Calculated properties

We ran MACE-MPA-0 (machine-learned potential) on LaYNb2O8 (C2) (-1% uniaxial strain along [010]) and found that its average volume per atom is 13.5 A^3/atom.

We ran r²SCAN on CaCdZn10 (P6/mmm) and found that its average volume per atom is 16.8 A^3/atom.

We ran TPSS on Al2AsSb (P4/mmm) (4 GPa) and found that its average volume per atom is 20.1 A^3/atom.

We ran GFN1-xTB (tight binding) on SnGe9Si6 (P3m1) (+1% uniaxial strain along [0001]) and found that its average volume per atom is 23.9 A^3/atom.

We ran GGA-PBEsol on ZrHf5N6 (P2/m) (-1% (001) biaxial strain) and found that its average volume per atom is 11.3 A^3/atom.

We ran LDA on MoTiZr2Se8 (P2/m) and found that its average volume per atom is 21.4 A^3/atom.

When Sn2MgSSe2 (P-3m1) is calculated with r²SCAN, the average volume per atom is 24.3 A^3/atom.

We ran PET-OMat-S (machine-learned potential) on Mg2SSe (R3m) and found that its average volume per atom is 25.0 A^3/atom.